Calculated properties

- orthorhombic TiNiAs (Pnma): r²SCAN formation energy -0.84 eV per atom
- monoclinic Sr<sub>2</sub>IrIn<sub>2</sub> (C2/m): HSE06 formation energy -0.41 eV per atom
- monoclinic AlIn<sub>3</sub>Ga<sub>2</sub>Te<sub>6</sub> (Cm): PBEsol formation energy -0.26 eV per atom
- monoclinic IrPtNi<sub>2</sub>Si<sub>4</sub> (Pm): MACE-MPA-0 (machine-learned potential) formation energy -0.59 eV per atom
- hexagonal Hf<sub>6</sub>NiGa<sub>2</sub> (P-62m): LAK (remark: doubtful: it includes the strain energy of another functional's geometry) formation energy -0.38 eV per atom
- orthorhombic PdSi: r2SCAN+SOC (remark: doubtful: it includes the strain energy of another functional's geometry) formation energy -0.51 eV per atom; vs experimental value: formation enthalpy -57.7 kJ/mol (298 K)
- Ta3Nb4Co6 (R-3m): r²SCAN formation energy -0.13 eV per atom
- SrCaMgP2 (Cmc21): HSE06 formation energy -1.19 eV per atom
- tetragonal CuIn<sub>5</sub> (I4/mcm): PBEsol formation energy 0.04 eV per atom
- orthorhombic Ir<sub>2</sub>Pt (Cmcm): r2SCAN+rVV10 formation energy 0.08 eV per atom
- monoclinic ordered Sn<sub>0.75</sub>Ge<sub>0.25</sub>S<sub>0.25</sub>Se<sub>1.75</sub> (Cm): rVV10 formation energy -0.26 eV per atom
- tetragonal IrAuSn<sub>4</sub> (P4/mmm): PBEsol formation energy -0.23 eV per atom